DFT results

compound  system  functional  Ni–F bond length [Å]  nickel–water bond length [Å]
water-solvated [NiF<sub>2</sub>(H<sub>2</sub>O)<sub>4</sub>] complex  six-coordinate octahedral, total spin 1  B3LYP-D4/C-PCM with no outer waters  1.972  2.135